According to DFT-HSE06, Ba on Hf's site next to a vacancy of O in monoclinic HfO2 (P21/c) (charge -3, spin 1/2, on the O site with 3 Hf at a mean 2.08 Å, about C1 symmetry, nucleus: Hf with 7 O at 2.05 to 2.24 Å, 3.49 Å from the atom with the most spin) (remark: hardly checked against measurements for such a metal; the orbital term is left out, and may be large; the isotropic part lacks core polarization) has a ¹⁷⁷Hf principal hyperfine coupling constant (smallest in magnitude) of 11.4 MHz, a principal component of A(¹⁷⁷Hf) with the second-largest magnitude of 12.0 MHz and a largest-magnitude principal value of the ¹⁷⁷Hf hyperfine tensor of 13.3 MHz.